Task: estimate the HSE06 result for the (010) surface of CuZn3Ga [Cmcm] (17.2 Å film) (remark: doubtful: it includes the strain energy of another functional's geometry).
Answer: surface energy 1.0 J/m2

Q: What does PBEsol give for Sr$_{3}$SeTe$_{2}$ (001) [#71] (6.9 Å slab)?
A: The surface energy is 0.6 J/m2.

Task: estimate the PBEsol result for the (010) surface of BaN6 [P21/m] (6.5 Å film).
Answer: surface energy 0.3 J/m2

Q: What does MACE-MPA-0 (machine-learned potential) give for Ca$_{2}$Pd$_{2}$Ga (010) [#15] (5.6 Å slab)?
A: The surface energy is 0.8 J/m2.

Q: What does r2SCAN give for HgZn$_{3}$S$_{3}$Se (11$\bar{2}$0) [#160] (5.9 Å slab)?
A: The surface energy is 0.4 J/m2.

Task: estimate the SCAN result for antifluorite Mg$_{2}$C (111) (9.4 Å slab) (remark: doubtful: it includes the strain energy of another functional's geometry).
Answer: surface energy 1.0 J/m2

Q: What does PBEsol give for the (100) surface of FePtNi [C2] (8.5 Å film)?
A: The surface energy is 2.2 J/m2.

Q: What does MACE-MPA-0 (machine-learned potential) give for half-Heusler ScNiBi (110) [#216] (8.7 Å slab)?
A: The surface energy is 1.1 J/m2.